First-principles data

We ran PBEsol on CaY2O4 (Fd-3m) and found that its longitudinal sound velocity vl (polycrystalline) is 6.556 km/s, its polycrystalline shear wave velocity is 3.357 km/s and its θD from the mean sound velocity is 449.2 K.
We ran PET-OMAD-S (machine-learned potential) on the (11-20) surface of HgZn3S4 (P3m1) (7.7 Å film) and found that its surface energy is 0.34 J m⁻².